Calculated properties

the reaction SiHF2* → SiF2* + H* on Si-terminated C49-TiSi2(021) (axes a < c < b) / rev-vdW-DF2 (remark: the barrier may be too low, as DFT didn't follow the whole path) / Si-H bond length in the transition state (breaking bond): 2.18 Å / TS imaginary mode frequency with a frozen slab (absolute value): 227 cm⁻¹ / Q_ads^TS (Bader, net): -0.71 e / ΔE_ZPE‡ for the forward reaction: -0.09 eV
SiH₂Cl₂* → SiHCl₂* + H* on Si-precovered Ni/Si-terminated NiSi(111) (2.6 Si/nm²), 1.16 nm² cell / rev-vdW-DF2 / Si-H bond length in the transition state (breaking bond): 1.65 Å / TS imaginary mode frequency with a frozen slab (absolute value): 56 cm⁻¹ / Q_ads^TS (Bader, net): -0.09 e / ΔE_ZPE‡ for the forward reaction: -0.03 eV